Computed values

SrPbHf$_2$O$_6$ [I$\bar{4}$2m, No. 121]
functional: PBEsol
volume: 13.5 Å³/atom

sodium metaniobate [R3c, No. 161]
functional: PBE
static dielectric constant: 39.8
lab value: NaNbO3 (Pbcm): static permittivity 260 (298 K, at 1 kHz)